* Cu [Fm-3m]: r²SCAN elastic constant C44 89.86 GPa, Poisson's ratio (Hill average) 0.342, longitudinal speed of sound in a polycrystal 5.077 km/s, transverse speed of sound in a polycrystal 2.488 km/s, elastic Debye temperature 368.8 K; vs observed: C44 75.4 GPa (single crystal, 298 K, adiabatic), Poisson's ratio 0.35 (fcc), longitudinal speed of sound 4660 m/s (sheet, grade M-1, acoustic wave velocities), transverse speed of sound 2.27 km/s (298 K), Debye temperature 310 K (fcc, X-ray diffraction)
* Co-Au-Cu-Sn compound Co₂AuCu₃Sn₆ [P312, #149], uniaxially strained by +3.6% along [112̄0]: GGA-PBE density of states within about 0.4 eV of the Fermi level 0.528 states/eV per atom
* Ge3Si3N8 [C2], -2.4% uniaxial strain along [001]: DFT-LDA mean electron effective mass 0.47 m_e
* hafnium tungsten carbide HfWC₂ [P3m1, #156]: GGA-PBE density 11.36 g/cm³, mean distance to the nearest neighbour 2.105 Å, lattice constant a 3.552 Å, lattice constant c 15.51 Å, mean distance from the W site to its 4 nearest neighbours 2.071 Å